Calculated properties

At the HSE06 on r2SCAN geometries level, an O atom (bonded to 3 Zn; 3.04 Å from the defect) at interstitial H (charge -1; as a hydroxyl; nearest metals Ga at 2.3 Å, Zn at 2.4 Å, Zn at 2.7 Å, Zn at 2.8 Å and In at 3.0 Å) in amorphous indium gallium zinc oxide with an atomic ratio of In:Ga:Zn = 1:3:6 (remark: such values missed their lab check; a learned potential made the glass; metals trap two of the electrons, and in HSE06 such forms are almost never as stable as charge +1) shows a quadrupole coupling C_Q of ¹⁷O of 5.06 MHz.
At the scalar-relativistic LDA level, a neutral Na atom interacting with a neutral Mo atom in vacuum (lowest electronic state found, relative to the separate atoms) (remark: not checked against measurements) shows an interaction energy (0.2 Å apart) of 8686.5 eV, an interaction energy (0.25 Å apart) of 5374.4 eV, an interaction energy (0.3 Å apart) of 3496.5 eV, an interaction energy (0.35 Å apart) of 2390.5 eV, an interaction energy (0.4 Å apart) of 1707.0 eV and an interaction energy (0.45 Å apart) of 1255.2 eV.